Simulation summary

Crystal, Space group, System, Functional, Remark, Result, expt.
ordered In₀.₁₂₅Ga₀.₂₅Al₀.₆₂₅N, "P3m1, #156", "neutral Ga antisite on the In site (GaIn), 64-atom cell, from the pure elements", r²SCAN+D4, doubtful: it includes the strain energy of another functional's geometry, ΔEf -1.8 eV, -
Ir2CoZn, I-4m2, "(100) surface, 5.5 Å film", r²SCAN, -, average nearest-neighbor distance 2.598 angstrom; film thickness (nucleus to nucleus) 3.945 angstrom; shortest interatomic distance d_min 2.570 angstrom, -
PtNi2Cu3, Cm, "(010) surface, 5.2 Å film", r²SCAN, -, magnetic moment per atom 0.3 μB per atom, -
AuCoO2, R-3m, "neutral Au-on-Co antisite, 28-atom cell", r²SCAN, -, calculated largest eigenvalue gap in the neighborhood of the Fermi level 0.205 eV; calculated gap between the highest occupied and lowest unoccupied levels 0.000 eV, -
Ca₃Ni₈In, "R3m, #160", "Mn dopant on a Ni site (MnNi) (site 3 of 4), 12.5% Mn", HSE06, -, average DOS within approximately ±0.4 eV of the Fermi level 0.307 states/eV per atom; spin polarisation near the Fermi level 8.42 %; net μ_spin per cell 7.277 Bohr magnetons; largest local spin magnetic moment μ_spin 4.007 Bohr magnetons, -
NaRhSe₂, "R3̄m, #166", -, GGA-PBEsol, doubtful, static dielectric constant κ 19, -
stannite Cu2CdGeSe4, I-42m, "Na substituting for Ge, 1 in 4", optB88-vdW, doubtful: it includes the strain energy of another functional's geometry, energy of substitution 0.2 eV, -
D022 NbAl3, I4/mmm, "Be substituting for Al (site 1 of 2), 3.7% Be", HSE06, -, average DOS within approximately ±0.4 eV of the Fermi level 0.170 states/eV per atom, -
W, -, -, r²SCAN, -, average DOS within approximately ±0.4 eV of the Fermi level 0.417 states/eV per atom, -
ordered In₀.₂₅Ga₀.₇₅P₀.₇₅As₀.₂₅, "Cm, #8", "S dopant on a P site (SP) (site 2 of 4), 1 in 12", r²SCAN+SOC, doubtful: it includes the strain energy of another functional's geometry, energy of substitution 0.6 eV, -
LaPd₂Ga(112̄0), "R3̄m, #166", 13.1 Å film, HSE06, doubtful: it includes the strain energy of another functional's geometry, surface formation energy 1.1 J m⁻², -
ordered V₂In₀.₅Ga₀.₅C(112̄0), "P6̄m2, #187", 5.9 Å film, r²SCAN+rVV10, -, E_vac − EF 4.0 eV, -
Mn₂SnF₆(112̄0), "P3̄1m, #162", 5.5 Å film, r²SCAN+rVV10, doubtful: it includes the strain energy of another functional's geometry, surface formation energy 0.4 J m⁻², -
CuInS₂(1 0 0), "Pnma, #62", 6.4 Å film, HSE06, -, ionisation energy 6.5 eV, CuInS2 (I-42d): ionisation energy = 5.05 eV
CaPdIn4, P21/m, -, r²SCAN, -, a 4.501 angstrom; b 7.540 angstrom; c lattice constant 8.653 angstrom, -
β′-Mg₉Si₅, -, "Sb dopant on a Si site (SbSi) (site 1 of 3), 1 in 10", r²SCAN+SOC, -, average DOS within approximately ±0.4 eV of the Fermi level 0.154 states/eV per atom, -
VInSbF6, P3, "neutral F vacancy (2-fold site), 27-atom cell, from the pure elements", rVV10, -, ΔEf 3.8 eV, -
Fe₂Co₂PtNi, "P3m1, #156", "neutral Ni antisite on the Co site (NiCo) (11-fold site), 36-atom cell, from the pure elements", GGA-PBEsol, -, ΔEf -0.2 eV, -
KCr₃O₈, "P1̄, #2", "neutral missing O atom (VO) (site 2 of 3), 36-atom cell", HISS, -, calculated largest eigenvalue gap in the neighborhood of the Fermi level 2.725 eV; calculated gap between the highest occupied and lowest unoccupied levels 2.725 eV; net μ_spin per cell 11 Bohr magnetons; largest local spin magnetic moment μ_spin 2.540 Bohr magnetons, -
MgVI₄, -, "neutral missing I atom (Va_I) (next to 1 Mg and 2 V) in a sheet, 36-atom cell, from the pure elements", r²SCAN+D3(BJ), doubtful: it includes the strain energy of another functional's geometry, ΔEf 3.6 eV, -
CsCrVCl₆, "P312, #149", -, HISS, doubtful, calculated largest eigenvalue gap in the neighborhood of the Fermi level 2.812 eV, -
BaCo₂Ga₅(1 0 0), "Immm, #71", 8.1 Å film, HSE06, doubtful, average DOS within approximately ±0.2 eV of the Fermi level 0.448 states/eV per atom, -
BaLaBi, "I4/mmm, #139", "neutral La self-interstitial (Laᵢ), 30-atom cell, from the pure elements", r²SCAN, -, ΔEf 2.0 eV, -
beta-BaV₂P₄O₁₄, -, -, BLYP, -, largest local spin magnetic moment μ_spin 1.781 Bohr magnetons, -